Simulation summary

Al-site Mo in the Σ5 (310)/[001] symmetric tilt GB of NiAl with the CsCl structure, 3.86 solute atoms per nm² | r²SCAN | closest Mo-Ni approach: 2.64 Å | closest Mo-Al approach: 2.78 Å | nearest-neighbor Mo-Mo distance (shortest): 2.86 Å | expansion normal to the boundary relative to the clean boundary: 0.07 Å